DFT results

InGaZnO4 in a low-density amorphous state at 5.53 g/cm³, Ga atom (bonded to 4 O; 3.66 Å from the defect) (the lower in shift of 2 such) at an O vacancy holding one H (charge +1; as H on metal; the missing O was bonded to 3 Ga and 1 Zn; nearest metals Ga at 2.1 Å, Zn at 2.2 Å, Ga at 2.4 Å, Ga at 2.5 Å and Ga at 3.1 Å) by DFT-r2SCAN (remark: not checked against measurements; a learned potential made the glass; the structure isn't a minimum in HSE06; without the cell's charged background, about 0.2 eV higher per unit of positive charge; with the core hole its sign may differ) => initial-state ΔBE(Ga 1s) vs. the Ga mean in the defect-free film -0.14 eV, initial-state gallium 1s core-electron binding energy minus that of the same atom without the defect 0.02 eV
amorphous Ga-Zn oxide (Ga:Zn = 5:1), Ga atom (bonded to 5 O; 3.81 Å from the defect) at interstitial H (charge -1; as H on metal; nearest metals Ga at 1.6 Å, Ga at 2.4 Å, Ga at 2.9 Å, Ga at 3.0 Å and Zn at 3.1 Å) by DFT-r2SCAN (remark: not checked against measurements; a learned potential made the glass; usually not the lowest form at this charge; without the cell's charged background, about 0.2 eV higher per unit of positive charge; with the core hole its sign may differ) => initial-state ΔBE(Ga 1s) vs. the Ga mean in the defect-free film 0.02 eV, initial-state gallium 1s core-electron binding energy minus that of the same atom without the defect 0.01 eV
a-InGaZnO (In:Ga:Zn = 1:3:2), Ga atom (neighbours O at 1.79, 1.81, 1.87 and 2.11 Å; nearest metal Ga at 3.13 Å; 3.92 Å from the defect) at an O vacancy (charge +2; the missing O was bonded to 3 Ga; nearest metals Ga at 1.9 Å, Ga at 1.9 Å, Ga at 2.4 Å, Zn at 2.7 Å and Zn at 3.1 Å) by DFT-r2SCAN (remark: not checked against measurements; a learned potential made the glass; without the cell's charged background, about 0.2 eV higher per unit of positive charge; with the core hole its sign may differ) => initial-state ΔBE(Ga 1s) vs. the Ga mean in the defect-free film 0.79 eV, initial-state gallium 1s core-electron binding energy minus that of the same atom without the defect 1.00 eV
amorphous Ga2O3 (a-Ga2O3), Ga atom (bonded to 6 O; 3.98 Å from the defect) at an O vacancy (charge +2; the missing O was bonded to 3 Ga; nearest metals Ga at 2.4 Å, Ga at 2.5 Å, Ga at 2.6 Å, Ga at 3.5 Å and Ga at 3.5 Å) by DFT-r2SCAN (remark: not checked against measurements; a learned potential made the glass; includes a lasting rearrangement of the glass; without the cell's charged background, about 0.2 eV higher per unit of positive charge; with the core hole its sign may differ) => initial-state ΔBE(Ga 1s) vs. the Ga mean in the defect-free film -0.39 eV, initial-state gallium 1s core-electron binding energy minus that of the same atom without the defect 0.11 eV